Formula & Symmetry & System & Theory & Result \\
\hline
MoTiGaC & P-3m1 & - & DFT (PBEsol) & lowest Γ-point phonon frequency excluding acoustic modes (imaginary reported as negative) 92.13 1/cm \\
ZrMo$_2$Se$_4$Te$_2$ & Cm & - & optB88-vdW & density of states within about 0.2 eV of the Fermi energy 0.506 states/eV per atom \\
MnCo$_3$Ga$_2$ & P-3m1 & at a pressure of 3 GPa & PBEsol+DMFT & largest persistent d-electron local moment in the paramagnet 3.334 Bohr magnetons; maximum equal-time d-shell moment 3.534 Bohr magnetons \\
Mg2GaAl3O8 & R3m & -2.4% biaxial strain in the (10-10) plane & DFT (PBEsol) & energy difference ΔE with respect to the unstrained lattice 13.69 meV/atom; mean in-plane stress σ$_∥$ (positive = tensile) -9.387 GPa \\